First-principles data

wurtzite GaN, Fe_Ga–Va_N center, charge 0, spin 2, about Cs symmetry, nucleus: Ga with 4 N at 1.92 to 1.96 Å, 3.16 Å from the atom with the most spin, mean of 4 alike / r2SCAN on HSE06 geometries (remark: the isotropic part lacks core polarization; in a test radical the isotropic part was over 25% off the all-electron value) / ⁶⁹Ga isotropic hyperfine coupling: 10.3 MHz / b(⁶⁹Ga) (axial hf term, A∥ = a + 2b): 0.97 MHz